Relaxed structures from a DFT study of SiH2Cl2 adsorbed on Si-terminated Mo3Si(110) precovered with 17.0 O per nm²

They can include metastable forms and reference structures, such as a clean host or a free molecule. Learned potentials proposed many of the starting structures, and made any amorphous part.

A slab (Cl2H2Mo48O23Si25), relaxed in rev-vdW-DF2 with the first 32 atoms held:
100
Lattice="11.9807 0 0 -3.9936 11.2955 0 0 0 27.5" pbc="T T F"
Si 5.99 0 6
Si 9.984 1.412 6
Si 1.997 2.824 6
Si 5.99 4.236 6
Si -1.997 5.648 6
Si 1.997 7.06 6
Si 5.99 8.472 6
Si -1.997 9.884 6
Mo 0.499 0.706 6.865
Mo 3.494 0.706 6.865
Mo -0.499 3.53 6.865
Mo 8.486 3.53 6.865
Mo 4.493 6.354 6.865
Mo 7.488 6.354 6.865
Mo 0.499 9.178 6.865
Mo 3.494 9.178 6.865
Mo 7.987 0.706 7.729
Mo 5.99 2.118 7.729
Mo 3.994 3.53 7.729
Mo 1.997 4.942 7.729
Mo 0 6.354 7.729
Mo -1.997 7.766 7.729
Mo 7.987 9.178 7.729
Mo 5.99 10.589 7.729
Mo 1.498 2.118 8.594
Mo 10.483 2.118 8.594
Mo 6.489 4.942 8.594
Mo 9.485 4.942 8.594
Mo 2.496 7.766 8.594
Mo 5.491 7.766 8.594
Mo -1.498 10.589 8.594
Mo 1.498 10.589 8.594
Si 7.983 11.25 9.342
Si 4.011 1.384 9.432
Si 4.046 5.596 9.418
Si -0.055 8.487 9.428
Si 4.053 9.921 9.397
Si 8.042 2.84 9.528
Si -0.055 4.338 9.456
Si 7.976 7.058 9.47
Mo 6.568 0.725 10.308
Mo 2.514 3.589 10.294
Mo 1.516 6.318 10.262
Mo 9.545 0.644 10.418
Mo 5.477 3.428 10.412
Mo 6.528 9.219 10.384
Mo -1.484 6.478 10.466
Mo -2.559 9.262 10.614
Mo 0.039 2.223 10.932
Mo 4.007 7.717 10.978
Mo 2.065 9.19 11.004
Mo 2.021 0.792 11.097
Mo 0.05 10.55 11.192
Mo 10.083 3.604 11.414
Mo 5.859 6.216 11.381
Mo 7.954 4.814 11.474
Mo 3.315 5.001 12.008
Mo 8.098 7.554 12.04
Mo 4.388 10.389 12.013
O 10.984 0.822 12.096
Mo 4.378 1.875 12.104
Mo 7.678 1.924 12.105
Mo 0.662 4.966 12.078
Mo -0.045 7.75 12.102
O -3.01 10.735 12.095
O -1.189 9.338 12.481
Mo 7.282 10.165 12.734
O 2.544 1.474 13.043
Si -1.837 6.045 13.003
O 4.622 0.059 13.085
O 9.51 2.403 13.148
Si 1.375 2.632 13.14
Si 5.722 3.746 13.083
O 7.35 3.712 13.21
O 5.022 5.211 13.173
O 8.532 5.861 13.221
O 6.438 7.125 13.212
Si 2.066 10.59 13.235
O -1.102 4.609 13.265
Si 5.015 7.936 13.288
O 1.247 6.727 13.373
Si 2.433 7.901 13.374
O 7.353 0.311 13.537
O 2.035 4.111 13.488
O 5.4 9.493 13.626
Si 10.752 1.489 13.742
O 8.454 8.756 13.696
O 4.922 2.617 13.913
O -1.291 7.336 13.945
Si -1.897 8.966 14.095
O 0.158 2.252 14.172
O 1.936 9.274 14.227
O 3.775 7.426 14.255
O 10.769 0.001 14.355
O -1.444 9.851 15.248
H 6.99 1.575 16.077
Cl 9.794 2.307 16.174
H 4.597 10.952 16.217
Si 8.215 1.007 16.684
Cl 8.054 1.047 18.72

A slab (Cl2H2Mo48O23Si25), relaxed in rev-vdW-DF2 with the first 32 atoms held:
100
Lattice="11.9807 0 0 -3.9936 11.2955 0 0 0 27.5" pbc="T T F"
Si 5.99 0 6
Si 9.984 1.412 6
Si 1.997 2.824 6
Si 5.99 4.236 6
Si -1.997 5.648 6
Si 1.997 7.06 6
Si 5.99 8.472 6
Si -1.997 9.884 6
Mo 0.499 0.706 6.865
Mo 3.494 0.706 6.865
Mo -0.499 3.53 6.865
Mo 8.486 3.53 6.865
Mo 4.493 6.354 6.865
Mo 7.488 6.354 6.865
Mo 0.499 9.178 6.865
Mo 3.494 9.178 6.865
Mo 7.987 0.706 7.729
Mo 5.99 2.118 7.729
Mo 3.994 3.53 7.729
Mo 1.997 4.942 7.729
Mo 0 6.354 7.729
Mo -1.997 7.766 7.729
Mo 7.987 9.178 7.729
Mo 5.99 10.589 7.729
Mo 1.498 2.118 8.594
Mo 10.483 2.118 8.594
Mo 6.489 4.942 8.594
Mo 9.485 4.942 8.594
Mo 2.496 7.766 8.594
Mo 5.491 7.766 8.594
Mo -1.498 10.589 8.594
Mo 1.498 10.589 8.594
Si 7.977 2.772 9.407
Si 0.008 4.193 9.423
Si 0.02 8.423 9.364
Si 4.007 9.868 9.448
Si 0.019 0.001 9.47
Si 3.987 1.457 9.454
Si 3.997 5.697 9.481
Si 7.985 7.106 9.466
Mo 5.456 3.514 10.304
Mo 1.439 6.282 10.328
Mo 9.475 0.691 10.413
Mo 6.524 0.757 10.357
Mo 2.523 3.552 10.364
Mo -1.471 6.411 10.353
Mo -2.504 9.126 10.412
Mo 6.514 9.227 10.414
Mo 0.014 10.608 10.913
Mo 9.966 3.527 10.977
Mo 7.937 4.891 10.993
Mo 1.958 9.181 11.201
Mo 2.053 0.762 11.345
Mo 0.024 2.053 11.325
Mo 6.019 6.38 11.305
Mo 3.959 7.792 11.366
Mo 0.297 4.764 12.03
O -1.11 9.227 12.005
Mo 4.713 1.973 12.085
Mo 7.408 2.354 12.054
Mo 3.571 5.029 12.125
Mo 8.547 7.457 12.12
Mo 4.261 10.599 12.105
Mo 7.587 10.69 12.149
Mo -0.911 7.189 12.636
O 0.911 8.158 12.785
O 10.564 3.997 12.882
Si 1.642 6.685 12.939
O 11.161 1.203 13.119
O 2.928 1.59 13.138
O 0.724 3.049 13.146
Si 2.337 3.101 13.104
O 5.27 5.537 13.094
O 4.625 8.797 13.114
Si 6.254 8.775 13.065
O 2.462 9.981 13.058
O -2.585 11.016 13.112
Si 9.54 1.35 13.215
O 3.227 6.844 13.187
Si 6.604 4.639 13.316
O 6.841 7.275 13.253
Si 1.02 10.793 13.29
O 6.018 3.12 13.369
Si 9.042 4.495 13.42
O 9.565 6.124 13.433
Si -1.609 9.797 13.552
O 5.486 0.966 13.706
O 8.792 2.71 13.805
O 0.425 5.933 13.811
O 8.718 0.104 13.866
O -2.321 8.411 13.939
O 7.057 9.899 13.91
O 3.097 4.23 13.96
O -0.2 10.206 14.274
O 7.735 4.835 14.472
H 7.546 0.761 16.302
Cl 10.408 1.286 16.325
H 5.013 10.029 16.305
Si 8.77 0.103 16.811
Cl 8.651 0.011 18.862

A slab (Cl2H2Mo48O23Si25), relaxed in rev-vdW-DF2 with the first 32 atoms held:
100
Lattice="11.9807 0 0 -3.9936 11.2955 0 0 0 27.5" pbc="T T F"
Si 5.99 0 6
Si 9.984 1.412 6
Si 1.997 2.824 6
Si 5.99 4.236 6
Si -1.997 5.648 6
Si 1.997 7.06 6
Si 5.99 8.472 6
Si -1.997 9.884 6
Mo 0.499 0.706 6.865
Mo 3.494 0.706 6.865
Mo -0.499 3.53 6.865
Mo 8.486 3.53 6.865
Mo 4.493 6.354 6.865
Mo 7.488 6.354 6.865
Mo 0.499 9.178 6.865
Mo 3.494 9.178 6.865
Mo 7.987 0.706 7.729
Mo 5.99 2.118 7.729
Mo 3.994 3.53 7.729
Mo 1.997 4.942 7.729
Mo 0 6.354 7.729
Mo -1.997 7.766 7.729
Mo 7.987 9.178 7.729
Mo 5.99 10.59 7.729
Mo 1.498 2.118 8.594
Mo 10.483 2.118 8.594
Mo 6.49 4.942 8.594
Mo 9.485 4.942 8.594
Mo 2.496 7.766 8.594
Mo 5.491 7.766 8.594
Mo -1.498 10.59 8.594
Mo 1.498 10.59 8.594
Si 4.034 1.384 9.429
Si 7.986 2.848 9.447
Si 3.997 5.605 9.443
Si 4.015 9.937 9.443
Si 7.99 11.25 9.352
Si 0.021 4.292 9.454
Si 7.957 7.053 9.479
Si -0.008 8.523 9.464
Mo 9.514 0.675 10.335
Mo 2.488 3.55 10.291
Mo 1.479 6.313 10.34
Mo 6.605 0.756 10.397
Mo 5.439 3.473 10.39
Mo -1.476 6.373 10.351
Mo 6.502 9.254 10.416
Mo -2.576 9.159 10.461
Mo 0.011 2.131 10.928
Mo 4.011 7.743 11.004
Mo 2.046 0.692 11.105
Mo 10.046 3.544 11.063
Mo 7.991 4.878 11.264
Mo 5.874 6.201 11.317
Mo 2.174 9.254 11.313
Mo 0.101 10.663 11.252
Mo -0.21 7.843 11.993
O 10.885 0.667 12.143
Mo 4.276 2.005 12.109
Mo 7.787 2.236 12.115
Mo 3.202 4.954 12.074
Mo 8.214 7.494 12.067
Mo 0.595 4.865 12.197
O -2.763 10.476 12.296
Mo 4.918 10.792 12.455
Mo 7.328 9.982 12.672
O 9.665 2.795 12.982
O -0.563 9.7 12.977
O 4.791 0.263 13.129
Si 6.398 0.372 13.057
O 2.515 1.288 13.064
Si 5.668 3.863 13.072
O 7.29 3.998 13.148
O 4.947 5.322 13.143
O 8.902 5.8 13.077
O 6.555 6.994 13.129
O 1.461 8.411 13.087
O 3.107 10.171 13.122
Si 1.227 2.319 13.154
Si -2.034 9.026 13.195
Si -1.484 6.015 13.296
Si 2.741 7.392 13.262
Si 5.155 7.909 13.301
O 1.914 3.753 13.45
O 2.015 5.968 13.494
Si 10.513 1.577 13.674
O 5.808 9.326 13.779
O 7.179 1.471 13.943
O 4.784 2.796 13.901
O -0.563 4.888 13.939
O -1.228 7.576 13.908
O 8.463 8.733 13.864
O 9.613 0.371 14.213
O 0.051 1.832 14.234
O 3.931 7.618 14.391
Cl 9.732 2.923 16.087
H 6.827 2.932 16.255
H 7.907 0.671 16.473
Si 7.932 2.111 16.789
Cl 7.963 2.333 18.834

A slab (Mo48O23Si24), relaxed in rev-vdW-DF2 with the first 32 atoms held:
95
Lattice="11.9807 0 0 -3.9936 11.2955 0 0 0 27.5" pbc="T T F"
Si 5.99 0 6
Si 9.984 1.412 6
Si 1.997 2.824 6
Si 5.99 4.236 6
Si -1.997 5.648 6
Si 1.997 7.06 6
Si 5.99 8.472 6
Si -1.997 9.884 6
Mo 0.499 0.706 6.865
Mo 3.494 0.706 6.865
Mo -0.499 3.53 6.865
Mo 8.486 3.53 6.865
Mo 4.493 6.354 6.865
Mo 7.488 6.354 6.865
Mo 0.499 9.178 6.865
Mo 3.494 9.178 6.865
Mo 7.987 0.706 7.729
Mo 5.99 2.118 7.729
Mo 3.994 3.53 7.729
Mo 1.997 4.942 7.729
Mo 0 6.354 7.729
Mo -1.997 7.766 7.729
Mo 7.987 9.178 7.729
Mo 5.99 10.589 7.729
Mo 1.498 2.118 8.594
Mo 10.483 2.118 8.594
Mo 6.489 4.942 8.594
Mo 9.485 4.942 8.594
Mo 2.496 7.766 8.594
Mo 5.491 7.766 8.594
Mo -1.498 10.589 8.594
Mo 1.498 10.589 8.594
Si 7.983 11.249 9.34
Si 4.011 1.382 9.434
Si 4.047 5.595 9.418
Si -0.056 8.486 9.428
Si 4.052 9.921 9.399
Si 8.041 2.839 9.53
Si -0.056 4.34 9.455
Si 7.974 7.057 9.471
Mo 6.569 0.727 10.311
Mo 2.516 3.588 10.293
Mo 1.517 6.317 10.26
Mo 9.532 0.644 10.409
Mo 5.479 3.426 10.412
Mo 6.529 9.219 10.384
Mo -1.485 6.476 10.466
Mo -2.562 9.262 10.62
Mo 0.045 2.227 10.924
Mo 4.009 7.716 10.979
Mo 2.066 9.189 11.005
Mo 2.018 0.789 11.101
Mo 0.051 10.546 11.192
Mo 10.082 3.604 11.424
Mo 5.858 6.213 11.383
Mo 7.956 4.806 11.477
Mo 3.315 5.001 12.007
Mo 8.097 7.546 12.044
Mo 4.385 10.388 12.019
O 10.982 0.797 12.056
Mo 4.378 1.872 12.104
Mo 7.68 1.913 12.121
Mo 0.663 4.964 12.074
Mo -0.041 7.746 12.101
O -3.006 10.731 12.108
O -1.191 9.329 12.473
Mo 7.286 10.141 12.736
O 2.543 1.474 13.043
Si -1.838 6.044 13.003
O 4.618 0.055 13.084
Si 1.377 2.633 13.143
Si 5.722 3.742 13.088
O 9.517 2.385 13.201
O 7.349 3.705 13.212
O 5.022 5.208 13.173
O 8.532 5.854 13.223
O 6.438 7.118 13.214
O -1.104 4.605 13.256
Si 5.018 7.933 13.294
Si 2.061 10.586 13.251
O 1.248 6.718 13.368
Si 2.433 7.893 13.373
O 7.349 0.302 13.535
O 2.036 4.111 13.488
O 5.409 9.489 13.628
Si 10.789 1.459 13.654
O 8.458 8.742 13.703
O 4.913 2.615 13.909
O -1.286 7.331 13.945
Si -1.893 8.959 14.095
O 0.15 2.249 14.167
O 1.923 9.259 14.223
O 3.774 7.42 14.253
O 10.771 0.021 14.356
O -1.431 9.856 15.236
